Crystal, Space group, System, Theory, Remark, Result
IrSc6As2 (10-10), P-62m, 19.0-Å-thick slab, DFT-r2SCAN, -, surface energy per unit area 0.91 J m-2
V10Si6C, P-31m, "Ta replacing vanadium (site 3 of 3), 1-in-20 replacement", DFT-HSE06, -, energy of substitution -0.20 eV
Ga2Ag2SeTe3, C2, -, DFT-PBEsol, -, calculated largest energy gap near the Fermi level 0.238 eV; calculated electronic gap between occupied and empty levels 0.238 eV
KSbF6, Fm-3m, "(001) surface, 9.0 Å film", DFT-PBEsol, -, surface energy per unit area 0.07 J m-2
Ca2PdAl3, P63/mmc, "(10-10) surface, 9.7 Å film", DFT-r2SCAN, -, workfunction 3.00 eV
Al4TaSc, F-43m, "neutral vacant Ta site, 24-atom supercell, referenced to the pure elements", DFT (LDA), doubtful: it includes the strain energy of another functional's geometry, defect formation energy 1.55 eV
TaTi2CrN4, P2/m, -, DFT-HSE06, -, calculated E_gap 0.00 eV
Sc2ZrZn, P4/mmm, "(110) surface, 4.5 Å film", DFT-PBEsol, -, calculated E_gap 0.00 eV
ZnCd2BeS4 (11-20), R3m, 9.6-Å-thick slab, DFT-HSE06, -, calculated E_gap 3.01 eV
Ag3MgCa2, P-3m1, -, DFT-PBEsol, -, DOS within ~0.4 eV of E_F 0.526 states/eV per atom
Al3GaNPAs2, Cm, -, DFT-r2SCAN, -, heat of formation -0.66 eV/atom
AlCu3Ti2, P63/mmc, "neutral vacant Ti site, simulation box of 36 atoms", DFT-PBEsol, -, DOS within ~0.4 eV of E_F 0.904 states/eV per atom; spin polarisation in the vicinity of the Fermi level 14.87 %; net magnetic moment of the simulation cell (spin only) 12.66 μ_B; maximum local spin moment 0.953 μ_B
Mg3Ga, Pm-3m, -, DFT-r2SCAN, -, atomic volume 19.9 Å³/atom
AgF2, I4/mcm, "(101) surface, 8.6 Å film", DFT (LDA), doubtful: it includes the strain energy of another functional's geometry, surface energy per unit area 0.46 J m-2
AgAu2, I4/mmm, "Cd replacing Ag, 1-in-9 replacement", HISS, -, DOS within ~0.4 eV of E_F 0.238 states/eV per atom
Sr3Li2AuSn3, R32, -, DFT-PBEsol, -, heat of formation -0.62 eV/atom